1. Mg₂ZnN₂ (No. 12), p-type transport: HSE06 + spin-orbit coupling peak relaxation-time-normalized power factor at 300 K 38 ×10¹⁰ W/(m K² s), peak relaxation-time-normalized power factor at 600 K 48 ×10¹⁰ W/(m K² s), peak relaxation-time-normalized power factor at 900 K 45 ×10¹⁰ W/(m K² s)
2. Sr₃Gd₄O₉ (No. 146): r²SCAN √⟨u_c²⟩ of Sr at 298 K 0.105 Å, √⟨u_⊥c²⟩ of Sr at 298 K 0.089 Å, √⟨u_c²⟩ of Gd at 298 K 0.072 Å, √⟨u_⊥c²⟩ of Gd at 298 K 0.072 Å, √⟨u_c²⟩ of O at 298 K 0.107 Å, √⟨u_⊥c²⟩ of O at 298 K 0.100 Å
3. CdZnTeSe (Cc): r2SCAN+rVV10 and r2SCAN elastic stiffness C44 27.8 GPa, elastic stiffness C55 27.9 GPa, elastic stiffness C66 12.3 GPa, elastic stiffness C15 0.4 GPa, elastic stiffness C25 0.9 GPa, elastic stiffness C35 0.3 GPa
4. Zr₅RuSb₃ (No. 193): r²SCAN (remark: In frozen waves, with the same functional and other k-points, the mode nearest to the one at 50i cm⁻¹ lies at 38i, so that frequency is doubtful) bulk modulus 117 GPa